{"formula": "antipolar Pbca-ZrO2 with 12.5% of the host cations replaced by gallium and 3.12% of the oxygen sites left vacant to compensate", "case": "Zr28Ga4O62 SQS supercell, one configuration, matched to the polar phase's (001) plane at 0% biaxial strain, own lowest-energy orientation", "xc": "r²SCAN+rVV10", "remark": "not checked against measurements", "shortest edge of the pseudocubic cell [Å]": 5.040, "middle edge of the pseudocubic cell [Å]": 5.043, "longest edge of the pseudocubic cell [Å]": 5.262}
{"formula": "amorphous indium gallium oxide with an atomic In:Ga ratio of 1:5", "case": "O atom (bonded to 4 Ga; 2.93 Å from the defect) at interstitial H (charge -1; as H on metal; nearest metals Ga at 1.5 Å, In at 2.2 Å, Ga at 2.7 Å, Ga at 3.1 Å and Ga at 3.2 Å)", "xc": "r2SCAN", "remark": "such values missed their lab check; a learned potential made the glass; usually not the lowest form at this charge", "quadrupole coupling C_Q of ¹⁷O [MHz]": -2.30, "field-gradient asymmetry η": 0.55}